Computed values

[r2SCAN meta-GGA] Ti₆WO₁₂ (R3̄): mass per unit volume = 5.620 g/cc, average nearest-neighbour interatomic distance = 1.979 Å, lattice parameter a = 9.068 Å, c-axis length = 8.253 Å, average distance from the Ti site to its 6 nearest neighbors = 2.031 Å
[r2SCAN meta-GGA] Sr₄ZnCd (Cmmm): mass per unit volume = 3.742 g/cc, average nearest-neighbour interatomic distance = 3.430 Å, lattice parameter a = 5.690 Å, unit cell dimension b = 14.48 Å, c-axis length = 5.691 Å, average bond length from Sr to its 9 closest atoms = 3.739 Å
[r2SCAN meta-GGA] Tl₂Cu₆Se₃S (Cm): mass per unit volume = 7.594 g/cc, average nearest-neighbour interatomic distance = 2.506 Å, lattice parameter a = 14.64 Å, unit cell dimension b = 3.888 Å, c-axis length = 8.678 Å, cell angle beta (conventional cell) = 110.4 degrees
[r2SCAN meta-GGA] Sr₂ZrAlO₆ (Fm3̄m): mass per unit volume = 5.185 g/cc, average nearest-neighbour interatomic distance = 2.094 Å, lattice parameter a = 7.931 Å, average distance from the Zr site to its 6 nearest neighbors = 2.071 Å
[r2SCAN meta-GGA] Ga₂AlInP₄ (Cm): mass per unit volume = 3.848 g/cc, average nearest-neighbour interatomic distance = 2.317 Å, lattice parameter a = 13.31 Å, unit cell dimension b = 3.917 Å, c-axis length = 6.805 Å, cell angle beta (conventional cell) = 99.72 degrees
[GGA-PBEsol] Y₃Ru₂Ga (P4/mmm): mass per unit volume = 7.448 g/cc, average nearest-neighbour interatomic distance = 2.924 Å, lattice parameter a = 3.425 Å, c-axis length = 10.23 Å, average distance from the Ga site to its 14 nearest neighbors = 3.211 Å
[r2SCAN meta-GGA] Mg₄Ta₂O₉ (P6₃/m): mass per unit volume = 6.027 g/cc, average nearest-neighbour interatomic distance = 1.936 Å, lattice parameter a = 5.222 Å, c-axis length = 14.07 Å, average Mg-site bond length (first coordination sphere) = 2.348 Å
[r2SCAN meta-GGA] Ti₂Ni₃ (C2/m): mass per unit volume = 7.206 g/cc, average nearest-neighbour interatomic distance = 2.467 Å, lattice parameter a = 8.187 Å, unit cell dimension b = 3.574 Å, c-axis length = 5.848 Å, cell angle beta (conventional cell) = 132.9 degrees
[r2SCAN meta-GGA] vacancy-ordered double perovskite cesium hafnium bromide (Fm3̄m): mass per unit volume = 4.644 g/cc, average nearest-neighbour interatomic distance = 2.899 Å, lattice parameter a = 10.97 Å, average distance from the Hf site to its 6 nearest neighbors = 2.618 Å; vs experimental value: a = 10.91 Å (K2PtCl6 type)
[r2SCAN meta-GGA] Pb₅Sb₂OTe (P4/mmm): mass per unit volume = 8.627 g/cc, average nearest-neighbour interatomic distance = 2.879 Å, lattice parameter a = 4.856 Å, c-axis length = 11.61 Å, average Pb-site bond length (first coordination sphere) = 2.986 Å
[GGA-PBEsol] alpha-arsenic: mass per unit volume = 5.953 g/cc, average nearest-neighbour interatomic distance = 2.538 Å, lattice parameter a = 3.788 Å, c-axis length = 10.09 Å, average distance from the As site to its 6 nearest neighbors = 2.777 Å; vs experimental value: density = 5.727 g/cm³ (metallic, trigonal), a = 3.76, c = 10.548 Å (α (metallic, rhombohedral), 299 K)
[r2SCAN meta-GGA] Pd₃O₈ (R3̄): mass per unit volume = 6.141 g/cc, average nearest-neighbour interatomic distance = 1.644 Å, lattice parameter a = 6.705 Å, c-axis length = 9.319 Å, average distance from the Pd site to its 6 nearest neighbors = 2.093 Å